Y2MnCoPb2 (P-4m2) / WC / net spin moment 0.73 Bohr magnetons per atom
MgCo2O3 (Cmc21) / DFT-PBEsol / net spin moment 0.99 Bohr magnetons per atom
K2NaCr3F12 (R-3m) / DFT-r2SCAN / net spin moment 0.17 Bohr magnetons per atom
K3NiVO4 (potassium nickel vanadium oxide) (Cmcm) / PBE+U / net spin moment 0.00 Bohr magnetons per atom
CdCoVO4 (cadmium cobalt vanadium oxide) (Pmmn) / PBE+U / net spin moment 0.57 Bohr magnetons per atom
Fe3AlH (iron aluminum hydride) (Pm-3m) / DFT (LDA) / net spin moment 1.19 Bohr magnetons per atom
Mn3Al intermetallic (I4/mmm), -2% biaxial strain in the (001) plane / optB86b-vdW / net spin moment 0.38 Bohr magnetons per atom
beta-cobalt metal / DFT-PBE / net spin moment 1.69 Bohr magnetons per atom; vs experiment: saturation moment per atom 1.7 μB (close-packed cubic)
PdNi intermetallic (R-3m), -1% biaxial strain in the (0001) plane / DFT-PBEsol / net spin moment 0.53 Bohr magnetons per atom
MnAu intermetallic (Pm-3m) / DFT-PBE (remark: not the ground state) / net spin moment 2.08 Bohr magnetons per atom
HfV (P-6m2) / DFT-PBEsol / net spin moment 0.54 Bohr magnetons per atom
Ba2Sr2Co3F14 (P-62m) / DFT-r2SCAN / net spin moment 0.14 Bohr magnetons per atom